Calculated properties

Calculations on HfO₂ covered by Mg₃Nb with r2SCAN (remark: a learned potential made the glass; this method failed a lab check: effective work function on HfO₂) yield an effective work function of the metal on the dielectric of 3.29 eV.
Calculations on SrS₂(112) [I4/mcm] grown on FeSe₂(010) [Pnnm] with r2SCAN+rVV10 yield a W_sep of 0.783 J/m², a shortest interatomic distance across the interface of 2.38 Å and an interface dipole of -1.11 eV.
Calculations on Dy on Cd₂SeTe(001) with r2SCAN with HSE06 band edges (remark: this method failed a lab check: a barrier's change between two contacts on one III–V crystal; this method failed a lab check: a barrier's change between two nitrides or other such compounds on Si or Ge; 4f levels left out) yield an n-type SBH of -0.308 eV and a p-type SBH of 1.40 eV.
With a dielectric-dependent hybrid + spin-orbit coupling, we obtain for the junction between YIn₀.₇₅Sc₀.₂₅O₃ and SrTiO₃ on a (001) Sr₀.₅Pb₀.₅TiO₃ substrate a valence-band offset (first layer minus the second layer) of -0.168 eV, a calculated band gap of the first layer of 5.51 eV and a calculated band gap of the second layer of 3.44 eV.